Computed values

Al₂BeO₄ (space group Fd3̄m, No. 227) was studied in r2SCAN, under hydrostatic pressure, where its hydrostatic bulk modulus equals 228 GPa.
Within r2SCAN, under hydrostatic pressure, eulytite (Bi₄O₁₂Si₃) is found to have a hydrostatic bulk modulus of 65 GPa.